DFT results

[hybrid DFT (HSE06)] UN₂ (uranium dinitride) (space group No. 225), (111) facet, 15.1 Å thick: IP = 5.94 eV
[r2SCAN+D3(BJ)-ATM] NbO₄V (space group No. 15), (110) facet, 8.8 Å thick: IP = 4.75 eV
[DFT-LDA] SrTa₂O₆ (strontium metatantalate), film with its surfaces parallel to the (010) planes, about 8 Å thick, orientation given in the ordered crystal's axes, with antimony in place of the outermost tantalum: IP = 6.92 eV
[optB88-vdW] SnHfSe3 (space group P21/m), sheet, 2 layers: IP = 5.26 eV